Computed values

formation of [SnF₂(OH)₄]²⁻ from [SnF(OH)₅]²⁻ and HF in aqueous solution with release of H₂O by ωB97M-V/C-PCM//B3LYP-D4 with no outer waters (remark: not checked against measurements, and ωB97M-V/SMD's mean absolute error on binding constants is 8.1 log units) => log10 of the equilibrium constant at 25 °C 11.6